DFT results

Q: What does r2SCAN shifted to the HSE06 gap give for Na2SrMgP2O8 [P21/c]?
A: The lowest photon energy with direct absorption coefficient α_dir ≥ 1 μm⁻¹ is 7.79 eV, the theoretical excess of the optical onset over the energy gap is 0.68 eV, the lowest photon energy with direct absorption coefficient α_dir ≥ 10 μm⁻¹ is 8.85 eV, the α at 589 nm (direct transitions only) is 0.00 per μm and the maximum theoretical PV efficiency for a 0.5-micrometer-thick absorber (direct absorption only) is 0.0 %.

Q: What does DFT (r2SCAN) give for Y3FeC3 [Cmcm]?
A: The ΔEf is -0.34 eV/atom.

Q: What does DFT (r2SCAN) give for the 193Ir nuclear gamma resonance (NGR) spectrum of Ga6Ir5Rh [Cmmm]?
A: The average Mössbauer isomer shift (IS) referenced to iridium metal is -1.27 mm/s.

Task: estimate the DFT (r2SCAN) result for K3Ag2O4 [Cmcm].
Answer: formation energy relative to the convex hull 0.0 meV per atom, atomisation energy per atom 3.10 eV/atom and volumetric mass density 3.92 g/cm^3